DD-PBE0 on HSE06 geometries gives an oxygen interstitial (O(i)) in monoclinic ZrO2 (charge +1, spin 1/2, about C1 symmetry, nucleus: Zr with 8 O at 2.10 to 2.30 Å, 2.19 Å from the atom with the most spin) (remark: this charge is never the stable one; the isotropic part lacks core polarization) a b(⁹¹Zr) (axial hf coupling, A∥ = a + 2b) of -0.26 MHz.

PBEsol on HSE06 geometries predicts that a zirconium–oxygen divacancy (VZr–VO) in ZrHfO4 [Pc] (polar orthorhombic phase, Hf and Zr in alternate (001) planes, charge -1, spin 1/2, on the O site with 1 Hf and 2 Zr at a mean 2.11 Å, about C1 symmetry, nucleus: Zr with 7 O at 2.07 to 2.27 Å, 3.79 Å from the atom with the most spin) (remark: this charge is never the stable one; the isotropic part lacks core polarization) has a b(⁹¹Zr) (axial hf coupling, A∥ = a + 2b) of -1.48 MHz.